Simulation summary

- SiHF3 adsorbed on the Mo(111) surface: r²SCAN+rVV10//rev-vdW-DF2 (remark: the same calculation in rev-vdW-DF2 missed its lab check; some starts fell apart, so it may be short-lived) E_ads (negative if bound) -0.50 eV, energy of formation from HF(g), SiH4(g) and H2(g) -4.65 eV
- MeOH adsorbed on amorphous SiO2 with 4.1 OH per nm², coverage 0.69 × 10¹⁴ cm⁻², molecular state: RPA@PBEsol//r²SCAN+rVV10 (remark: the same calculation in CCSD(T)-corrected RPA+rSE missed its lab check; one small patch, and a learned potential made the glass; the surface is metastable, as it has a lower form) adsorption energy E_ads (negative = exothermic) -0.73 eV
- EtI adsorbed on amorphous Al2O3 with 7.2 OH per nm², coverage 0.90 × 10¹⁴ cm⁻², molecular state: ωB97M-V//r²SCAN+rVV10 (remark: not checked against measurements; one small patch, and a learned potential made the glass; the surface is metastable, as it has a lower form) adsorption energy E_ads (negative = exothermic) -0.70 eV
- PCl3 on fluorinated monoclinic HfO2(-111) with 18.3 F/nm², coverage 0.76 × 10¹⁴ cm⁻², molecular state: rev-vdW-DF2//r²SCAN+rVV10 (remark: not checked against measurements; the surface is metastable, as it has a lower form) adsorption energy E_ads (negative = exothermic) -0.35 eV
- SiH2I2/Si(111):CH3, with each top-layer Si bonded to a single CH3, coverage 0.87 × 10¹⁴ cm⁻², molecular state: HSE06-D3//r²SCAN+rVV10 (remark: not checked against measurements) adsorption energy E_ads (negative = exothermic) -0.46 eV
- NH3 adsorbed on the Ru(0001) surface: optB88-vdW//rev-vdW-DF2 (remark: the same calculation in rev-vdW-DF2 missed its lab check) E_ads (negative if bound) -1.17 eV